In0.1875Al0.25Ga0.5625As/In0.5625Al0.125Ga0.3125P on GaAs(001)
functional: HSE06 with spin–orbit coupling
electron barrier from the first layer into the second: 0.116 eV
hole barrier from the first layer into the second: 0.455 eV
theoretical first layer's gap: 1.429 eV
theoretical second layer's gap: 2.000 eV

In0.25Al0.0625Ga0.6875Sb/GaSb heterostructure, coherently strained to (001)-oriented GaSb
functional: HSE06 with spin–orbit coupling
electron barrier from the first layer into the second: 0.044 eV
hole barrier from the first layer into the second: 0.061 eV
theoretical first layer's gap: 0.484 eV
theoretical second layer's gap: 0.589 eV

In0.4375Al0.125Ga0.4375As/InP heterostructure, coherently strained to (001)-oriented InP
functional: HSE06 with spin–orbit coupling
electron barrier from the first layer into the second: 0.141 eV
hole barrier from the first layer into the second: 0.406 eV
theoretical first layer's gap: 0.837 eV
theoretical second layer's gap: 1.384 eV

PbZrO3/SrZrO3 heterostructure, coherently strained to (001)-oriented SrZrO3
functional: a dielectric-dependent hybrid with spin–orbit coupling
remark: this method failed a lab check: barrier for electrons
electron barrier from the first layer into the second: 1.035 eV

β-Ga1.5Al0.5O3/β-In0.25Al0.75GaO3 heterostructure, coherently strained to (010)-oriented β-Al0.75Ga1.25O3
functional: a dielectric-dependent hybrid with spin–orbit coupling
electron barrier from the first layer into the second: 0.017 eV
theoretical first layer's gap: 5.624 eV
theoretical second layer's gap: 5.644 eV

In0.0625Al0.0625Ga0.875As0.625P0.3125Sb0.0625/Sn0.0625Ge0.9375 heterostructure, coherently strained to (110)-oriented Ge
functional: HSE06 with spin–orbit coupling
remark: this method failed a lab check: barrier for electrons
electron barrier from the first layer into the second: -0.201 eV

ZnTe/MgTe0.5625S0.4375 heterostructure, coherently strained to (001)-oriented GaSb
functional: HSE06 with spin–orbit coupling
electron barrier from the first layer into the second: -0.014 eV
hole barrier from the first layer into the second: 0.949 eV
theoretical first layer's gap: 1.959 eV
theoretical second layer's gap: 2.893 eV

Al0.5Ga0.5As0.0625P0.9375/In0.3125Al0.5Ga0.1875As heterostructure, coherently strained to (001)-oriented GaAs
functional: HSE06 with spin–orbit coupling
electron barrier from the first layer into the second: 0.246 eV
hole barrier from the first layer into the second: -0.391 eV
theoretical first layer's gap: 1.804 eV
theoretical second layer's gap: 1.659 eV

MgS/GaP0.3125As0.6875 heterostructure, coherently strained to (110)-oriented GaP0.3125As0.6875
functional: HSE06 with spin–orbit coupling
remark: this method failed a lab check: barrier for electrons
electron barrier from the first layer into the second: -0.291 eV

β-AlGa0.5In0.5O3/β-Ga1.5In0.5O3 heterostructure, coherently strained to (001)-oriented β-Ga1.5In0.5O3
functional: a dielectric-dependent hybrid with spin–orbit coupling
electron barrier from the first layer into the second: -0.373 eV
theoretical first layer's gap: 4.989 eV
theoretical second layer's gap: 4.404 eV

Ge0.3125Si0.6875/Ge0.5Si0.5 heterostructure, coherently strained to (001)-oriented Ge0.5Si0.5
functional: HSE06 with spin–orbit coupling
electron barrier from the first layer into the second: 0.187 eV
hole barrier from the first layer into the second: -0.111 eV
theoretical first layer's gap: 0.893 eV
theoretical second layer's gap: 0.968 eV

Ge0.90625Si0.09375/Ge0.375Si0.625 heterostructure, coherently strained to (001)-oriented Ge0.90625Si0.09375
functional: HSE06 with spin–orbit coupling
electron barrier from the first layer into the second: -0.448 eV
hole barrier from the first layer into the second: 0.301 eV
theoretical first layer's gap: 0.811 eV
theoretical second layer's gap: 0.664 eV

Ge0.53125Si0.46875/Ge0.375Si0.625 heterostructure, coherently strained to (110)-oriented Si0.75Ge0.25
functional: HSE06 with spin–orbit coupling
electron barrier from the first layer into the second: -0.052 eV
hole barrier from the first layer into the second: 0.165 eV
theoretical first layer's gap: 0.836 eV
theoretical second layer's gap: 0.949 eV

PbTiO3/Ba0.5Sr0.5TiO3 on PbTiO3(001)
functional: a dielectric-dependent hybrid with spin–orbit coupling
remark: this method failed a lab check: barrier for electrons
electron barrier from the first layer into the second: 0.017 eV

Ge0.90625Sn0.09375/Si0.5Ge0.375Sn0.125 on Ge(001)
functional: HSE06 with spin–orbit coupling
electron barrier from the first layer into the second: -0.100 eV
hole barrier from the first layer into the second: 0.454 eV
theoretical first layer's gap: 0.459 eV
theoretical second layer's gap: 0.813 eV

In0.6875Al0.3125As/AlAs0.625Sb0.375 on InP(001)
functional: HSE06 with spin–orbit coupling
electron barrier from the first layer into the second: 0.565 eV
hole barrier from the first layer into the second: -0.046 eV
theoretical first layer's gap: 1.003 eV
theoretical second layer's gap: 1.523 eV

Ga0.5Al0.5As/In0.5Al0.5As0.25P0.75 heterostructure, coherently strained to (001)-oriented GaAs
functional: HSE06 with spin–orbit coupling
electron barrier from the first layer into the second: -0.156 eV
hole barrier from the first layer into the second: 0.309 eV
theoretical first layer's gap: 1.956 eV
theoretical second layer's gap: 2.109 eV

AlSb0.125As0.875/AlSb0.625As0.375 heterostructure, coherently strained to (001)-oriented InP
functional: HSE06 with spin–orbit coupling
electron barrier from the first layer into the second: 0.269 eV
hole barrier from the first layer into the second: -0.392 eV
theoretical first layer's gap: 1.537 eV
theoretical second layer's gap: 1.414 eV

BaZr0.5Ti0.5O3/PbSnO3 on PbSnO3(001)
functional: a dielectric-dependent hybrid with spin–orbit coupling
remark: this method failed a lab check: barrier for electrons
electron barrier from the first layer into the second: -0.559 eV

In0.4375Al0.5Ga0.0625P/In0.3125Al0.0625Ga0.625P on GaAs(001)
functional: HSE06 with spin–orbit coupling
electron barrier from the first layer into the second: 0.152 eV
hole barrier from the first layer into the second: -0.296 eV
theoretical first layer's gap: 2.164 eV
theoretical second layer's gap: 2.021 eV

In0.0625Al0.0625Ga0.875P/Ga0.375Al0.625As heterostructure, coherently strained to (001)-oriented GaAs
functional: HSE06 with spin–orbit coupling
electron barrier from the first layer into the second: 0.247 eV
hole barrier from the first layer into the second: 0.011 eV
theoretical first layer's gap: 1.697 eV
theoretical second layer's gap: 1.955 eV

In0.75Ga0.25As0.8125P0.1875/Al0.125In0.875P heterostructure, coherently strained to (001)-oriented InP
functional: HSE06 with spin–orbit coupling
electron barrier from the first layer into the second: 0.500 eV
hole barrier from the first layer into the second: 0.443 eV
theoretical first layer's gap: 0.630 eV
theoretical second layer's gap: 1.573 eV

GaAs0.75P0.125Sb0.125/GaAs heterostructure, coherently strained to (001)-oriented GaAs
functional: HSE06 with spin–orbit coupling
electron barrier from the first layer into the second: -0.035 eV
hole barrier from the first layer into the second: 0.154 eV
theoretical first layer's gap: 1.185 eV
theoretical second layer's gap: 1.304 eV

PbTiO3/SrSn0.25Zr0.75O3 heterostructure, coherently strained to (001)-oriented KTaO3
functional: a dielectric-dependent hybrid with spin–orbit coupling
remark: this method failed a lab check: barrier for electrons
electron barrier from the first layer into the second: 2.401 eV

InP/Al0.25Ga0.75As0.5Sb0.5 heterostructure, coherently strained to (001)-oriented InP
functional: HSE06 with spin–orbit coupling
electron barrier from the first layer into the second: 0.379 eV
hole barrier from the first layer into the second: -0.704 eV
theoretical first layer's gap: 1.384 eV
theoretical second layer's gap: 1.060 eV

GaSb/In0.875Al0.125As0.5Sb0.5 on GaSb(001)
functional: HSE06 with spin–orbit coupling
electron barrier from the first layer into the second: -0.464 eV
hole barrier from the first layer into the second: 0.187 eV
theoretical first layer's gap: 0.589 eV
theoretical second layer's gap: 0.312 eV

Si0.59375Ge0.40625/Si0.65625Ge0.21875Sn0.125 on Si(001)
functional: HSE06 with spin–orbit coupling
electron barrier from the first layer into the second: -0.096 eV
hole barrier from the first layer into the second: -0.248 eV
theoretical first layer's gap: 0.831 eV
theoretical second layer's gap: 0.487 eV

AlP0.4375As0.5625/In0.625Al0.25Ga0.125P heterostructure, coherently strained to (001)-oriented GaAs0.9375P0.0625
functional: HSE06 with spin–orbit coupling
electron barrier from the first layer into the second: 0.325 eV
hole barrier from the first layer into the second: -0.155 eV
theoretical first layer's gap: 1.938 eV
theoretical second layer's gap: 2.109 eV

MgTe0.25Se0.75/Cd0.0625Zn0.9375Te heterostructure, coherently strained to (001)-oriented ZnTe
functional: HSE06 with spin–orbit coupling
electron barrier from the first layer into the second: 0.200 eV
hole barrier from the first layer into the second: -1.214 eV
theoretical first layer's gap: 2.929 eV
theoretical second layer's gap: 1.915 eV

β-Ga0.5Al1.5O3/β-Al0.25In0.25Ga1.5O3 heterostructure, coherently strained to (010)-oriented β-Al0.5Ga1.5O3
functional: a dielectric-dependent hybrid with spin–orbit coupling
electron barrier from the first layer into the second: -1.565 eV
theoretical first layer's gap: 6.785 eV
theoretical second layer's gap: 5.059 eV

β-Ga2O3/β-In0.5Al1.5O3 heterostructure, coherently strained to (001)-oriented β-Ga2O3
functional: a dielectric-dependent hybrid with spin–orbit coupling
electron barrier from the first layer into the second: 0.813 eV
theoretical first layer's gap: 5.041 eV
theoretical second layer's gap: 6.107 eV

β-Al0.5In0.25Ga1.25O3/β-Al0.25In0.25Ga1.5O3 heterostructure, coherently strained to (−201)-oriented β-Ga2O3
functional: a dielectric-dependent hybrid with spin–orbit coupling
electron barrier from the first layer into the second: -0.161 eV
theoretical first layer's gap: 5.183 eV
theoretical second layer's gap: 5.051 eV